1. CoGaLa3 (space group C2/m): r2SCAN ρλ figure of merit along the worst transport axis 37.1 ×10⁻¹⁶ Ω m²
2. La2AlSi (space group Amm2): r2SCAN ρλ figure of merit along the worst transport axis 64.8 ×10⁻¹⁶ Ω m²